Simulation summary

Task: estimate the r²SCAN+rVV10 result for C$_{3}$H$_{6}$BrLiN$_{2}$ (P2$_{1}$/c).
Answer: ΔH$_{f}$ -0.29 eV per atom

Q: What does DFT-r2SCAN give for Ca1 Ga1 Pt1 Zn2 (Imm2)?
A: The ΔH$_{f}$ is -0.56 eV per atom.

Task: estimate the DFT-r2SCAN result for Co5Ge7 (I4mm).
Answer: ΔH$_{f}$ -0.05 eV per atom

Task: estimate the DFT-r2SCAN result for K4 O4 Ti1 (P$\bar{1}$).
Answer: ΔH$_{f}$ -2.27 eV per atom